{"compound": "Bi₂MgO₆(100) surface", "space_group": "#136", "system": "film 4.9 angstroms in thickness", "method": "DFT (PBEsol)", "VBM depth below vacuum [eV]": 7.78}
{"compound": "ZrSnS4", "space_group": "P2/m", "system": "sheet, 1 layer", "method": "DFT-LDA", "VBM depth below vacuum [eV]": 6.69}
{"compound": "WMoS4", "space_group": "Cm", "system": "sheet, 1 layer", "method": "DFT-LDA", "VBM depth below vacuum [eV]": 6.05}
{"compound": "BaMg2Sb2", "space_group": "P-3m1", "system": "(10-11) surface, 14.9 Å film", "method": "DFT-LDA", "VBM depth below vacuum [eV]": 4.59}
{"compound": "HfO₄Ti(001) surface", "space_group": "#4", "system": "film 15.1 angstroms in thickness", "method": "DFT (PBEsol)", "VBM depth below vacuum [eV]": 4.43}
{"compound": "cubic F₂Pb(111) surface", "system": "film 13.8 angstroms in thickness", "method": "DFT (PBE)", "VBM depth below vacuum [eV]": 6.57}
{"compound": "Hf₃S₅Se", "space_group": "#8", "system": "isolated sheet, 2 ML", "method": "r2SCAN+D3(BJ)", "VBM depth below vacuum [eV]": 6.39}
{"compound": "PbCdSeTe", "space_group": "R3m", "system": "(11-20) surface, 8.5 Å film", "method": "DFT (PBEsol)", "VBM depth below vacuum [eV]": 4.69}
{"compound": "monoclinic HNaO(010) surface", "system": "film 11.8 angstroms in thickness", "method": "HSE06@PBE", "VBM depth below vacuum [eV]": 5.58}
{"compound": "InS", "system": "isolated sheet", "method": "MS2", "VBM depth below vacuum [eV]": 5.89}
{"compound": "Si₅Sn(11-20) surface", "space_group": "#156", "system": "slab thickness 6.0 Å, H-passivated", "method": "DFT (PBEsol)", "VBM depth below vacuum [eV]": 4.83}
{"compound": "GeSi₃(010) surface", "space_group": "#44", "system": "slab thickness 12.8 Å, H-passivated", "method": "r2SCAN meta-GGA", "VBM depth below vacuum [eV]": 4.58}
{"compound": "tetragonal ClLaO(100) surface", "space_group": "#129", "system": "film 8.3 angstroms in thickness", "method": "PBE+D3(BJ)", "VBM depth below vacuum [eV]": 5.85}
{"compound": "orthorhombic GeN₂Zn(100) surface", "space_group": "#33", "system": "film 10.9 angstroms in thickness", "method": "DFT (PBE)", "VBM depth below vacuum [eV]": 5.25}
{"compound": "AlCl₃", "space_group": "#12", "system": "isolated sheet, 2 ML", "method": "TPSS", "VBM depth below vacuum [eV]": 7.92}
{"compound": "AsGa₃PSb(11-20) surface", "space_group": "#156", "system": "film 8.1 angstroms in thickness", "method": "DFT (PBEsol)", "VBM depth below vacuum [eV]": 4.88}